Simulation summary

- a-InGaZnO4 cooled at a rate of 270 × 10¹² K/s, O atom (bonded to 1 Ga and 3 Zn at 1.89 to 2.04 Å), sample 4, generated by quenching, no defect introduced: LAK on r2SCAN geometries (remark: such values missed their lab check; a learned potential made the glass) quadrupole coupling C_Q of ¹⁷O -2.00 MHz
- amorphous indium-zinc oxide (1:2 In:Zn), O atom (bonded to 1 In and 3 Zn at 1.95 to 2.32 Å), sample 1, generated by quenching, no defect introduced: r2SCAN meta-GGA (remark: such values missed their lab check; a learned potential made the glass) quadrupole coupling C_Q of ¹⁷O -1.92 MHz, field-gradient asymmetry η 0.63
- amorphous 2:1:1 indium-gallium-zinc oxide, O atom (bonded to 3 In and 1 Ga at 1.85 to 2.61 Å), sample 2, generated by quenching, no defect introduced: r2SCAN with semicore states (remark: such values missed their lab check; a learned potential made the glass) quadrupole coupling C_Q of ¹⁷O 4.50 MHz
- amorphous indium-zinc oxide (1:3 In:Zn), O atom (bonded to 1 In and 3 Zn; 1.77 Å from the defect) at interstitial H (charge -1; as a hydroxyl; nearest metals Zn at 2.2 Å, Zn at 2.3 Å, In at 2.5 Å, In at 2.6 Å and In at 2.6 Å): LAK on r2SCAN geometries (remark: such values missed their lab check; a learned potential made the glass; it may ionize in a larger cell; metals trap two of the electrons, and in HSE06 such forms are almost never as stable as charge +1; includes a lasting rearrangement of the glass) quadrupole coupling C_Q of ¹⁷O -2.51 MHz
- amorphous 2:2:1 indium-gallium-zinc oxide, O atom (bonded to 2 Ga and 1 Zn; 2.65 Å from the defect) at interstitial H (charge -1; as H on metal; nearest metals Zn at 1.7 Å, Ga at 1.7 Å, Ga at 3.1 Å, Ga at 3.4 Å and Zn at 3.5 Å): LAK on r2SCAN geometries (remark: such values missed their lab check; a learned potential made the glass; usually not the lowest form at this charge) quadrupole coupling C_Q of ¹⁷O 4.81 MHz
- amorphous 2:3:1 indium-gallium-zinc oxide, O atom (bonded to 1 In and 2 Ga; 2.75 Å from the defect) at an O vacancy holding two H (charge 0; as two H on metals; the missing O was bonded to 2 In, 1 Ga and 1 Zn; nearest metals In at 1.8 Å, Ga at 2.1 Å, Zn at 2.4 Å, In at 2.4 Å and In at 3.4 Å): HSE06 on r2SCAN geometries (remark: such values missed their lab check; a learned potential made the glass) quadrupole coupling C_Q of ¹⁷O 5.09 MHz
- amorphous 3:1:1 indium-gallium-zinc oxide, O atom (bonded to 2 In, 1 Ga and 1 Zn; to 2 In and 1 Zn without the defect; 3.42 Å from the defect) at interstitial H (charge -1; as a hydroxyl; nearest metals Zn at 2.5 Å, Ga at 2.5 Å, Zn at 2.5 Å, In at 2.6 Å and In at 2.8 Å): r2SCAN meta-GGA (remark: such values missed their lab check; a learned potential made the glass; it may ionize in a larger cell; metals trap two of the electrons, and in HSE06 such forms are almost never as stable as charge +1; includes a lasting rearrangement of the glass) quadrupole coupling C_Q of ¹⁷O 3.03 MHz, field-gradient asymmetry η 0.83
- amorphous 1:3:2 indium-gallium-zinc oxide, O atom (bonded to 1 Ga and 2 Zn; 3.02 Å from the defect) at interstitial H (charge +1; as a hydroxyl; nearest metals Ga at 2.3 Å, Zn at 2.7 Å, In at 2.7 Å, Ga at 2.9 Å and In at 2.9 Å): LAK on r2SCAN geometries (remark: such values missed their lab check; a learned potential made the glass; the sign means little, as η is near 1) quadrupole coupling C_Q of ¹⁷O -4.15 MHz
- amorphous In-Zn oxide (In:Zn = 1:5), O atom (bonded to 1 In and 3 Zn; 3.47 Å from the defect) at interstitial H (charge -1; as a hydroxyl; nearest metals Zn at 2.3 Å, Zn at 2.3 Å, Zn at 2.6 Å, Zn at 2.7 Å and Zn at 2.9 Å): r2SCAN meta-GGA (remark: such values missed their lab check; a learned potential made the glass; it may ionize in a larger cell; metals trap two of the electrons, and in HSE06 such forms are almost never as stable as charge +1) quadrupole coupling C_Q of ¹⁷O 3.09 MHz, field-gradient asymmetry η 0.77
- amorphous In2O3, O atom (bonded to 4 In; 3.71 Å from the defect) at interstitial H (charge -1; as H on metal; nearest metals In at 1.8 Å, In at 2.0 Å, In at 2.2 Å, In at 3.0 Å and In at 3.4 Å): LAK on r2SCAN geometries (remark: such values missed their lab check; a learned potential made the glass; usually not the lowest form at this charge; includes a lasting rearrangement of the glass) quadrupole coupling C_Q of ¹⁷O -2.54 MHz
- amorphous 10:1:1 indium-gallium-zinc oxide, O atom (bonded to 3 In and 1 Ga; 2.88 Å from the defect) at an O vacancy holding one H (charge -1; as H on metal; the missing O was bonded to 3 In and 1 Zn; nearest metals In at 1.7 Å, In at 2.0 Å, In at 2.3 Å, In at 3.5 Å and In at 3.9 Å): r2SCAN meta-GGA (remark: such values missed their lab check; a learned potential made the glass; it may ionize in a larger cell; metals trap two of the electrons, and in HSE06 such forms are almost never as stable as charge +1) quadrupole coupling C_Q of ¹⁷O -3.21 MHz, field-gradient asymmetry η 0.56
- amorphous indium-gallium oxide (1:1 In:Ga), O atom (bonded to 1 In and 2 Ga; 2.93 Å from the defect) at interstitial H (charge -1; as a hydroxyl; nearest metals Ga at 2.6 Å, In at 2.6 Å, In at 2.6 Å, In at 2.7 Å and In at 3.2 Å): r2SCAN meta-GGA (remark: such values missed their lab check; a learned potential made the glass; it may ionize in a larger cell; metals trap two of the electrons, and in HSE06 such forms are almost never as stable as charge +1) quadrupole coupling C_Q of ¹⁷O 5.89 MHz, field-gradient asymmetry η 0.60